DFT results

CuNa4O3 in Cc, monoclinic / DFT-r2SCAN / energy of formation -1.3 eV per atom